Computed values

crystal, system, theory, remark, excess energy over a mechanical mixture of 0.5 perovskite BaTiO3 and 0.5 perovskite NdAlO3 [meV per formula unit]
"(Nd, Al) co-substituted perovskite BaTiO3 (4 Nd on Ba sites and 4 Al on Ti sites per 8 formula units)", "one quasi-random cell, stress-free", DFT (PBEsol), not checked against measurements, 226.1